Calculated properties

compound & system & functional & remark & log10 of the uptake selectivity for Ru(0001) over TiO2 (ratio of rates) at 150 °C & log10 of the uptake selectivity for Ru(0001) over TiO2 (ratio of rates) at 250 °C \\
\hline
bare Ru(0001) surface relative to amorphous TiO2 with 4.1 OH nm⁻² & initial uptake of tricarbonyl(trimethylenemethane)ruthenium after the inhibitor 3-hexyne (100 Pa; a full layer wherever it stays), p_precursor = 10 Pa & transition-state theory on optB88-vdW//r²SCAN+rVV10 (no better than guessing on published processes) & r2SCAN+rVV10 missed its lab check on sticking probabilities; first steps on ideal surfaces, not a film's selectivity; one patch of a glass that a learned potential made; this approach missed its lab check on selectivity; uptake on Ru(0001) is rough; uptake on TiO2 is rough & -15.1 & -12.0 \\